First-principles data

PBEsol run on Cl diffusion along the coincidence interface of Mo(110) with Ti-terminated TiN(111), 14:13 lattice match, 0.8° rotation, strains of 0.2% and -2.7% in TiN (remark: the same calculation in r2SCAN missed its lab check; an idealized interface) finished: Em^[1̄11] (Cl interstitial/interstitialcy) = 2.22 eV, Em^[11̄2] (Cl interstitial/interstitialcy) = 2.22 eV